Formula  Symmetry  Theory  Formation energy from the elements [eV/atom]
rhombohedral Ba₂Mg₁₆In  No. 160  DFT (r2SCAN)  -0.10
K2CdFeO4  I-4  r2SCAN+U  -1.50
tetragonal Li₂IrPdN  No. 123  DFT (r2SCAN)  -0.36
monoclinic KPbPSe₄  No. 11  r2SCAN+rVV10  -0.66